Calculated properties

formula & space group & case & method & remark & result \\
\hline
orthorhombic Cd$_2$HgSSe$_2$ & No. 36 & (110) surface, t$_{film}$ = 12.8 Å & DFT-r2SCAN & - & ionization energy 5.94 eV \\
orthorhombic WV$_2$IrO$_8$ & No. 44 & - & MVS & - & density of states within about 0.4 eV of the Fermi level 0.292 states/eV per atom; spin polarisation near the Fermi level 91.90 %; largest spin moment on one atom 1.602 μB \\
monoclinic Ru$_2$Rh$_3$Pt$_4$ & No. 12 & (100) surface, t$_{film}$ = 10.9 Å & DFT-HSE06 & doubtful: it includes the strain energy of another functional's geometry & surface energy 2.98 J/m² \\
CsCl-type RuSi & No. 221 & manganese incorporated on the ruthenium sublattice, sublattice concentration 1/16 & HSE12s & - & density of states within about 0.4 eV of the Fermi level 0.100 states/eV per atom \\